Simulation summary

Q: What does rSCAN give for the (010) surface of SnGeSTe (space group Cm, monoclinic) (slab thickness = 8.4 Å) (remark: doubtful: it includes the strain energy of another functional's geometry)?
A: The surface energy is 0.23 J/m2.

Q: What does PET-OMat-S (machine-learned potential) give for the (110) surface of zircon-type HfSiO$_{4}$ (slab thickness = 6.9 Å)?
A: The surface energy is 1.22 J/m2.

Q: What does AM05 give for the (10$\bar{1}$0) surface of epsilon-TaN (space group P$\bar{6}$2m, hexagonal) (slab thickness = 16.4 Å) (remark: doubtful: it includes the strain energy of another functional's geometry)?
A: The surface energy is 3.10 J/m2.

Task: estimate the DFT (PBE) result for the (11$\bar{2}$0) surface of Ru$_{2}$Ni$_{2}$SiGe (space group P3m1, trigonal) (slab thickness = 6.2 Å).
Answer: surface energy 1.57 J/m2

Task: estimate the PET-OMat-S+D3(BJ) (machine-learned potential) result for the (11$\bar{2}$0) surface of MgZn$_{3}$O$_{4}$ (space group P3m1, trigonal) (slab thickness = 8.1 Å).
Answer: surface energy 1.34 J/m2

Task: estimate the DFT (PBE) result for the (001) surface of anatase-type ZrO2 (space group I41/amd) (8.1 Å film).
Answer: surface energy 1.09 J/m2
Experiment gives ZrO2 (amorphous) a mean surface energy of 0.7 J/m² (surface enthalpy, derived from calorimetric data).

Task: estimate the DFT (PBE) result for the (11$\bar{2}$0) surface of MgPbCSe (space group R3m, rhombohedral) (slab thickness = 5.9 Å) (remark: doubtful: it includes the strain energy of another functional's geometry).
Answer: surface energy -0.66 J/m2

Q: What does r2SCAN meta-GGA give for the (110) surface of CdO (space group Fm$\bar{3}$m, cubic) (slab thickness = 11.8 Å) (remark: doubtful: it includes the strain energy of another functional's geometry)?
A: The surface energy is 1.49 J/m2.
When CdO (Fm-3m) is measured, the mean surface energy is 0.5 J/m² (rough surface enthalpy from heat of dissolution of powder, heat of solution calorimetry).

Task: estimate the DFT (PBE) result for the (11$\bar{2}$0) surface of Ge$_{3}$C (space group P$\bar{6}$m2, hexagonal) (slab thickness = 9.0 Å) (remark: doubtful: it includes the strain energy of another functional's geometry).
Answer: surface energy -0.27 J/m2

Task: estimate the WC result for the (10-11) surface of hcp Y (space group P63/mmc) (13.6 Å film) (remark: doubtful: it includes the strain energy of another functional's geometry).
Answer: surface energy 1.08 J/m2

Task: estimate the r2SCAN+D3(BJ) result for the (010) surface of Ag$_{3}$O$_{4}$ (space group P2$_{1}$/c, monoclinic) (slab thickness = 4.6 Å) (remark: doubtful: it includes the strain energy of another functional's geometry).
Answer: surface energy 1.31 J/m2

Q: What does PET-OMAD-S (machine-learned potential) give for the (100) surface of B2Te5 (space group I4/m) (12.0 Å film)?
A: The surface energy is 0.23 J/m2.

Q: What does MACE-MPA-0 (machine-learned potential) give for the (001) surface of Co$_{2}$GeSi (space group P2$_{1}$, monoclinic) (slab thickness = 4.5 Å)?
A: The surface energy is 1.66 J/m2.

Task: estimate the PBE+D3 result for the (001) surface of ZnAl$_{2}$ (space group Immm, orthorhombic) (slab thickness = 4.2 Å) (remark: doubtful: it includes the strain energy of another functional's geometry).
Answer: surface energy 1.24 J/m2

Q: What does PET-OMAD-S (machine-learned potential) give for the (010) surface of Mg$_{5}$Cd (space group C2/m, monoclinic) (slab thickness = 4.8 Å)?
A: The surface energy is 0.78 J/m2.

Q: What does DFT-LDA give for the (110) surface of NaCl (slab thickness = 6.0 Å) (remark: doubtful: it includes the strain energy of another functional's geometry)?
A: The surface energy is 0.44 J/m2.
Experiment gives NaCl (Fm-3m) a surface energy of 0.3 J/m² (experimental).